Simulation summary

compound	case	theory	remark	permeation activation energy E_P (maximum along the most favorable pathway through the glass, measured from the free gas) [eV]	migration energy E_m (deepest site to the peak of the lowest-barrier path across the glass) [eV]
OSG network (SiCOH) of composition Si22C22O33H66 with as many CH3 groups as silicon atoms	one Xe atom, at the limiting aperture of a single model cell, centered 1.77 Å from the closest atom of the undeformed glass, with a nearest contact of 2.82 Å from diffusant Xe to network H	PBE0-D3(BJ) on r2SCAN+rVV10 geometries	not checked against measurements; the glass is a bond-switching model	0.20	0.44